Computed values

r2SCAN meta-GGA gives Si2BP (211) (No. 122) (remark: may be polar) a surface energy γ of 1.80 J/m^2. r2SCAN meta-GGA predicts that In2NiLu (041) (No. 63) (ISPIN = 1) has a surface energy γ of 1.21 J/m^2. r2SCAN meta-GGA predicts that Ta15BiAg16O48 (0001) (No. 148) (remark: may be polar) has a surface energy γ of 1.25 J/m^2. r2SCAN meta-GGA gives BiLuLaLiO6 (10-2) (No. 4) a surface energy γ of 1.02 J/m^2. r2SCAN meta-GGA gives ZnNi3N (310) (No. 221) (ISPIN = 1) a surface energy γ of 1.81 J/m^2. r²SCAN+rVV10 predicts that ZnTl3Cl5 (110) (No. 140) has a surface energy γ of 0.29 J/m^2. r²SCAN+rVV10 predicts that the (110) surface of Rh2ZnIn (Fm-3m) has a surface energy γ of 1.99 J/m^2. r²SCAN+rVV10 gives Cs12H11FS6Se4Te (230) (No. 6) a surface energy γ of 0.26 J/m^2. r2SCAN meta-GGA gives Cu2NiTi (201) (No. 59) (ISPIN = 1) a surface energy γ of 1.91 J/m^2. r2SCAN meta-GGA predicts that Ca2EuB2O6 (100) (No. 15) has a surface energy γ of 0.80 J/m^2. r2SCAN meta-GGA predicts that Th2Zn6Y2O6S7 (001) (No. 115) (remark: may be polar) has a surface energy γ of 2.36 J/m^2. r²SCAN+rVV10 gives SnIn2ZnN4 (102) (No. 121) a surface energy γ of 1.82 J/m^2. r2SCAN meta-GGA predicts that the (001) surface of CuAlSnS4 (I-4) has a surface energy γ of 0.63 J/m^2. r2SCAN meta-GGA gives ScC (112) (No. 62) a surface energy γ of 1.74 J/m^2. r2SCAN meta-GGA predicts that Sn4Ag3Na2K3O12 (13-2) (No. 12) has a surface energy γ of 0.66 J/m^2. r2SCAN meta-GGA gives the (0001) surface of Zr3Tl2B4 (P-6m2) a surface energy γ of 0.44 J/m^2. r2SCAN meta-GGA predicts that SnSc2MgN4 (100) (No. 139) has a surface energy γ of 1.21 J/m^2. r2SCAN meta-GGA gives the (110) surface of LaCo2Al9 (I41/amd) (no spin) a surface energy γ of 1.29 J/m^2. r²SCAN+rVV10 predicts that the (121) surface of Mg5InAl9Te20 (I-4) (remark: may be polar) has a surface energy γ of 0.60 J/m^2. r²SCAN+rVV10 predicts that SiBCP (01-15) (No. 160) (remark: may be polar) has a surface energy γ of 2.68 J/m^2. r2SCAN meta-GGA predicts that the (110) surface of Mg2NiPt (Fm-3m) has a surface energy γ of 1.38 J/m^2. r²SCAN+rVV10 gives ZrCsTe2 (10-11) (No. 166) a surface energy γ of 0.41 J/m^2. r2SCAN meta-GGA predicts that ZnPt6Ti (113) (No. 123) has a surface energy γ of 2.05 J/m^2. r2SCAN meta-GGA gives Ag16Ba2Li (21-31) (No. 160) a surface energy γ of 0.82 J/m^2.